[CCSD(T)//ωB97X-D3(BJ)] vapor-phase oxidative addition (OA) step RhH(CO)3 + HF → RhH2F(CO)3 (remark: the same calculation in ωB97M-V missed its lab check on activation energies; its basis overbinds saddles with such heavy atoms, so the barrier is probably too low): activation enthalpy at 298 K relative to the separated reactants on the singlet surface = 141.1 kJ/mol
[PW6B95-D3(BJ)//ωB97X-D3(BJ)] gas-phase abstraction Ti(CH3)2Cp2 + Cl → Ti(CH2)(CH3)Cp2 + HCl (remark: the same calculation in ωB97M-V missed its lab check on activation energies; the saddle lies below the separated products): H(TS) − H(separated reactants) at 298 K on the doublet (S = 1/2) surface = -64.8 kJ/mol
[r²SCAN-D4//ωB97X-D3(BJ)] gas-phase reaction Ta(CH3)3Cl2 + CH3CH2OH → Ta(CH3CH2O)(CH3)3Cl + HCl (remark: the same calculation in ωB97M-V missed its lab check on activation energies): activation enthalpy at 298 K relative to the separated reactants on the singlet surface = 3.8 kJ/mol
[r²SCAN-D4//ωB97X-D3(BJ)] gas-phase ligand-exchange reaction SiH2(OCH3)2 + BH3 → SiH3OCH3 + BH2OCH3 (remark: not checked against measurements): activation enthalpy at 298 K relative to the separated reactants on the singlet surface = -26.1 kJ/mol
[r²SCAN-D4//ωB97X-D3(BJ)] gas-phase protolysis Ti(N(CH3)2)3Cp + CH3OH → Ti(N(CH3)2)3(CH3O) + CpH (remark: the same calculation in ωB97M-V missed its lab check on activation energies; part of the path wasn't followed, so the barrier may be higher): activation enthalpy at 298 K relative to the separated reactants on the singlet surface = 39.3 kJ/mol
[PW6B95-D3(BJ)//ωB97X-D3(BJ)] silylation channel of the gas-phase HfF4 + SiHCl3 reaction leading to Hf(SiCl3)F3 + HF (remark: not checked against measurements; the saddle lies below the separated products): activation enthalpy at 298 K relative to the separated reactants on the singlet surface = 191.9 kJ/mol
[r²SCAN-D4//ωB97X-D3(BJ)] gas-phase protolysis Rh(EtCp)(cod) + N2H4 → Rh(NH2NH)(cod) + EtCpH, EtCpH: 1-ethylcyclopentadiene, cod: 1,5-cyclooctadiene (remark: the same calculation in ωB97M-V missed its lab check on activation energies; the saddle lies below the separated products): activation enthalpy at 298 K relative to the separated reactants on the singlet surface = 90.3 kJ/mol
[r²SCAN-D4//ωB97X-D3(BJ) (ωB97X-V for some structures)] the gas-phase oxidative addition Ru(cymene) + H2S → RuH(cymene)(SH), cymene: p-cymene (remark: the same calculation in ωB97M-V missed its lab check on activation energies): H(TS) − H(separated reactants) at 298 K on the triplet (S = 1) surface = -108.8 kJ/mol